{"compound": "MgSi₃", "space_group": "P6̄m2, #187", "method": "RPBE", "remark": "doubtful", "avg. Fermi velocity vF [10⁵ m/s]": 11.46}
{"compound": "ZnPbS₂", "space_group": "P4mm, #99", "method": "rev-vdW-DF2", "avg. Fermi velocity vF [10⁵ m/s]": 4.831}
{"compound": "InAlNSb", "space_group": "R3m, #160", "system": "+1.5% shear, axes [0001] and [11̄00]", "method": "WC", "remark": "doubtful", "avg. Fermi velocity vF [10⁵ m/s]": 3.973}
{"compound": "moncheite (PtTe₂)", "system": "under biaxial strain of +2% in the (101̄0) plane", "method": "LDA", "remark": "doubtful", "avg. Fermi velocity vF [10⁵ m/s]": 5.374}
{"compound": "Sb", "space_group": "Pm-3m", "method": "r2SCAN", "avg. Fermi velocity vF [10⁵ m/s]": 16.62}
{"compound": "CuPt", "space_group": "P4/mmm", "system": "at 1.5 GPa", "method": "LDA", "avg. Fermi velocity vF [10⁵ m/s]": 4.036}
{"compound": "CoNiGeSi", "space_group": "P4mm", "method": "PBE", "avg. Fermi velocity vF [10⁵ m/s]": 3.607}
{"compound": "delta′-LiAl₃", "system": "+6.75% shear, axes [001] and [110]", "method": "rev-vdW-DF2", "remark": "doubtful", "avg. Fermi velocity vF [10⁵ m/s]": 11.44}
{"compound": "Ni₃Pd", "space_group": "Pm3̄m, #221", "system": "at the lattice parameters of PdPt₃", "method": "PBE", "remark": "doubtful", "avg. Fermi velocity vF [10⁵ m/s]": 1.793}
{"compound": "Pt₂CuIn", "space_group": "P4/mmm, #123", "system": "uniaxially strained by -2% along [100]", "method": "PBE", "remark": "doubtful", "avg. Fermi velocity vF [10⁵ m/s]": 5.809}
{"compound": "ordered TiSi₀.₅Ge₀.₅", "space_group": "P6̄m2, #187", "system": "under biaxial strain of -2.4% in the (0001) plane", "method": "optB88-vdW", "avg. Fermi velocity vF [10⁵ m/s]": 2.951, "avg. in-plane stress (+ = tension) [GPa]": -2.528}
{"compound": "BaY₂Zr", "space_group": "P6̄m2, #187", "method": "PBEsol", "remark": "doubtful", "avg. Fermi velocity vF [10⁵ m/s]": 2.395}
{"compound": "Ta₂ZnSi", "space_group": "Pmmm, #47", "system": "at the lattice parameters of Ta₂ZnGe", "method": "SCAN", "remark": "doubtful", "avg. Fermi velocity vF [10⁵ m/s]": 5.774}
{"compound": "GeSb", "space_group": "Fm3̄m, #225", "system": "under biaxial strain of +2% in the (001) plane", "method": "PBE", "avg. Fermi velocity vF [10⁵ m/s]": 13.65, "strain-induced change in total energy [meV atom⁻¹]": 8.934, "avg. in-plane stress (+ = tension) [GPa]": 2.821}
{"compound": "TaWC₂", "space_group": "R3̄m, #166", "system": "uniaxially strained by -1.2% along [11̄00]", "method": "rev-vdW-DF2", "avg. Fermi velocity vF [10⁵ m/s]": 7.539}
{"compound": "Ag₂PtZn", "space_group": "P4/mmm, #123", "method": "PBE", "remark": "doubtful", "avg. Fermi velocity vF [10⁵ m/s]": 8.057}